According to HSE06, oxygen vacancy (V_O) close to the interface between amorphous SiO₂ and amorphous InGaZnO₄ (model 2) (5.4 Å into the amorphous SiO2 from interface 1, total charge 0, reaction: Si-Si + H2S → Si-SH + H-Si) (remark: one path at one site in one model; an end point may not be fully relaxed; not checked against measurements) has an EIS − E(site⁰) − E(H₂S, gas) of 0.42 eV, a transition-state energy relative to the isolated neutral site and gas-phase H₂S of 2.59 eV and an energy of the reaction-path end point relative to the neutral site and H₂S at infinite separation of 0.80 eV.